Calculated properties

CsCd₄As₃ in R3̄m, No. 166 by DFT (LDA) => electronic DOS in a window of about ±0.2 eV centered on the Fermi energy 0.047 states/eV per atom
LiPdGa₂ in Fm3̄m, No. 225, (110)-oriented surface, 4.4 Å slab by DFT-PBE => electron work function 3.94 eV
ordered AlP₀.₅As₀.₅ in Cm, No. 8 by PET-OMAD-S (machine-learned potential) => E_f -0.50 eV/atom
IrPtNi₂Si₄ in Pm, No. 6 by DFT-PBEsol => electronic DOS in a window of about ±0.4 eV centered on the Fermi energy 0.262 states/eV per atom